compound; space group; system; method; remark; result
Pnma YAlO3(001) on Fd-3m Lu2Sn2O7(110), fit 2; -; -; r2SCAN+rVV10 with HSE06 band edges; -; "valence band offset ΔEv (positive if lower in Lu2Sn2O7) -0.281 eV; conduction band offset ΔEc (positive if lower in Lu2Sn2O7) 2.62 eV"
Zn4BeSi2O8(O2); P21; -; TASK; -; TASK-calculated energy separation between the lowest direct gap and the fundamental gap 0.59 eV
P-3m1 Mg3Sb2(0001)/Fd-3m Ge(111) interface; -; -; r2SCAN+rVV10 with HSE06 band edges; -; "valence band offset ΔEv (positive if lower in Ge) -0.173 eV; conduction band offset ΔEc (positive if lower in Ge) -0.326 eV"
F-43m ZnTe(110)/I-42d CuInTe2(110) interface; -; -; r2SCAN+rVV10; -; "separation work 0.882 J/m²; shortest nearest-neighbor distance across the interface 2.56 Å; dipole-induced potential shift at the interface 0.00174 eV"
Fm-3m LiF(100)/Pm-3m TlCl(100) interface; -; -; r2SCAN+rVV10 with HSE06 band edges; -; "valence band offset ΔEv (positive if lower in TlCl) -4.29 eV; conduction band offset ΔEc (positive if lower in TlCl) 5.29 eV"
Fddd Sc2Te3(001)/P4mm BaTiO3(110) interface; -; -; r2SCAN+rVV10; -; "separation work 1.29 J/m²; shortest nearest-neighbor distance across the interface 1.91 Å; dipole-induced potential shift at the interface 0.742 eV"
Fd-3m MgAl2O4(110)/F-43m SiGe(110) interface; -; -; r2SCAN+rVV10 with HSE06 band edges; -; "valence band offset ΔEv (positive if lower in SiGe) -4.65 eV; conduction band offset ΔEc (positive if lower in SiGe) 1.61 eV"
I4_1/amd NbBO4(110)/P4/nmm BaHBr(101) interface; -; -; r2SCAN+rVV10; -; "separation work 0.733 J/m²; shortest nearest-neighbor distance across the interface 2.61 Å; dipole-induced potential shift at the interface 0.383 eV"
Hf3InC2; P6_3/mmc, #194; partner: Cu(111); r2SCAN+rVV10; -; "r2SCAN+rVV10 work of adhesion Wad with Cu(111) 4.19 J/m²; wetting ratio with the copper (111) surface calculated using r2SCAN with the rVV10 van der Waals correction 1.13"
P4_2/mnm MgF2(100)/Fm-3m CsF(100) interface; -; -; r2SCAN+rVV10 with HSE06 band edges; -; "valence band offset ΔEv (positive if lower in CsF) -2.26 eV; conduction band offset ΔEc (positive if lower in CsF) 0.0237 eV"
P4_2/mnm TiO2(101)/R-3c LaAlO3(0001) interface, lattice match 3; -; -; r2SCAN+rVV10; -; "separation work 1.88 J/m²; shortest nearest-neighbor distance across the interface 1.88 Å; dipole-induced potential shift at the interface 1.11 eV"
F-43m HfPdSn(110) on F-43m AlAs(110); -; -; r2SCAN+rVV10; -; "separation work 1.76 J/m²; shortest nearest-neighbor distance across the interface 2.46 Å; dipole-induced potential shift at the interface -0.186 eV"
R-3m PtCoO2(01-12)/Pm-3m Ti3InN(100) interface, lattice match 3; -; -; r2SCAN+rVV10; -; "separation work 3.61 J/m²; shortest nearest-neighbor distance across the interface 1.92 Å; contact potential 1.39 eV"
Fm-3m LiF(100)/P6_3/m LaBr3(10-11) interface; -; -; r2SCAN+rVV10 with HSE06 band edges; -; "valence band offset ΔEv (positive if lower in LaBr3) -3.40 eV; conduction band offset ΔEc (positive if lower in LaBr3) 4.05 eV"
P6_3mc ZnO(10-10)/I4_1/a SrAu2O4(100) interface; -; -; r2SCAN+rVV10; -; "separation work 1.53 J/m²; shortest nearest-neighbor distance across the interface 1.93 Å; dipole-induced potential shift at the interface -0.105 eV"
Fm-3m Pt(111) on P63/mmc LiNbO2(0001); -; -; r2SCAN+rVV10; -; "shortest nearest-neighbor distance across the interface 2.73 Å; dipole-induced potential shift at the interface 4.04 eV"
ZrO2-terminated cubic perovskite-structured BaZrO3(001) with an Ir(001) overlayer; -; -; r2SCAN+rVV10; this method failed a lab check: a work of adhesion's change between two substrates; "ideal work of separation (W_sep) 1.88 J/m²; min(W_sep, 2γ_metal) 1.88 J/m²; Young's contact angle 118 °"
amorphous Si0.6Y0.4O1.1N0.47 on 4H-SiC; -; -; r2SCAN with hybrid band edges; a learned potential made the glass; valence band offset ΔEv (positive if lower in Si0.6Y0.4O1.1N0.47) 0.720 eV
P4/mmm TiAlN2(001) [rock salt (100)]/Fm-3m Co2MnSi(111) interface; -; -; r2SCAN+rVV10; -; "separation work 3.70 J/m²; shortest nearest-neighbor distance across the interface 1.98 Å; contact potential -2.33 eV"
P63/mmc Li3P(0001) on C2221 Y3TaO7(110); -; -; r2SCAN+rVV10 with HSE06 band edges; -; "valence band offset ΔEv (positive if lower in Y3TaO7) 2.85 eV; conduction band offset ΔEc (positive if lower in Y3TaO7) -0.932 eV"
R-3m YOF(0001)/Fd-3m Si(100) interface, lattice match 3; -; -; r2SCAN+rVV10; -; "shortest nearest-neighbor distance across the interface 1.74 Å; dipole-induced potential shift at the interface -1.71 eV"
Fm-3m CaF2(110) on Fm-3m MgS(100); -; -; r2SCAN+rVV10 with HSE06 band edges; -; "valence band offset ΔEv (positive if lower in MgS) -4.89 eV; conduction band offset ΔEc (positive if lower in MgS) 0.768 eV"
CaThB2N4; R32; -; r²SCAN; -; "G 63 GPa; modulus of elasticity 168 GPa"
Fm-3m Mg2Si(111)/R-3m RbLaO2(10-14) interface, lattice match 3; -; -; r2SCAN+rVV10 with HSE06 band edges; -; "valence band offset ΔEv (positive if lower in RbLaO2) 3.65 eV; conduction band offset ΔEc (positive if lower in RbLaO2) -0.554 eV"
R-3m Sb2Te3(0001)/P4_2/n Ag4SiO4(101) interface; -; -; r2SCAN+rVV10; -; "separation work 0.758 J/m²; shortest nearest-neighbor distance across the interface 2.68 Å; dipole-induced potential shift at the interface -0.494 eV"
Pnma SrHfO3(010)/P-4m2 AlInP2(100) [zincblende (110)] interface, lattice match 4; -; -; r2SCAN+rVV10; -; "separation work 1.34 J/m²; shortest nearest-neighbor distance across the interface 1.76 Å; dipole-induced potential shift at the interface -2.61 eV"
Ba2PbTiO6; Fm-3m, #225; -; r²SCAN; -; cell volume per atom 14.1 Å³ per atom
P-3c1 Mg4Nb2O9(0001)/I-42d SiO2(101) interface; -; -; r2SCAN+rVV10 with HSE06 band edges; -; "valence band offset ΔEv (positive if lower in SiO2) 1.16 eV; conduction band offset ΔEc (positive if lower in SiO2) -1.42 eV"
P6_422 TaSi2(10-10)/F-43m GaP(110) interface; -; -; r2SCAN+rVV10; -; "shortest nearest-neighbor distance across the interface 2.35 Å; dipole-induced potential shift at the interface -1.18 eV"
P63/mmc AuSn(10-10) on Fm-3m KCl(100), fit 2; -; -; r2SCAN+rVV10; -; "shortest nearest-neighbor distance across the interface 2.96 Å; dipole-induced potential shift at the interface 1.03 eV"
Ca-terminated orthorhombic perovskite-structured CaZrO3(010) with a V(110) overlayer; -; -; r2SCAN+rVV10; -; equilibrium interfacial distance d0 1.29 Å
Zr4InSi4; Immm, #71; -; r²SCAN; -; net magnetization 0.00 Bohr magnetons per atom